Simulation summary

* KV2Br6 (P-31m), spins ferromagnetic: SOGGA calculated E_gap 0.00 eV
* Rh5Cu3 (Cmmm): PBEsol+SOC calculated E_gap 0.00 eV